Calculated properties

| Formula | System | Theory | Remark | Result |
|---|---|---|---|---|
| (0001) surface of β-Si₃N₄ bearing 6.0 NH₂ and 6.0 NH per square nanometer | band of the rock of NH2 bonded to Si (5 modes per cell) at the reacting site before the step N-H* + Hf(NEtMe)4 → N-Hf(NEtMe)3* + HNEtMe, cell area 1.5 nm² | PBEsol | not checked against measurements; rough, from few k-points | total in-plane IR intensity per cell (both components added) 720 km/mol |
| hydroxylated α-cristobalite SiO₂(101) (single silanols, 4.9 OH/nm²) | band of the Si-O stretch of OH bonded to Hf and Si (one mode per cell) at the reacting site before the step O-HfCl3* + H2O2 → O-HfCl2(OOH)* + HCl (earlier: HfCl4 binds at O-H and loses Cl as HCl), cell area 1.6 nm² | HSE06-D3(BJ) | not checked against measurements; less sure, as it couples to atoms that were held | out-of-plane IR intensity per cell 30 km/mol |
| Si(100)-(2×1):H with one H bonded to each Si of every dimer | band of the Si-H stretch of SiH bonded to three Si (5 modes per cell) at the reacting site before the step Si-H* + Hf(MeCp)2Me(OMe) → Si-Hf(MeCp)2(OMe)* + CH4, cell area 1.2 nm² | r2SCAN+rVV10 | not checked against measurements | out-of-plane IR intensity per cell 89 km/mol |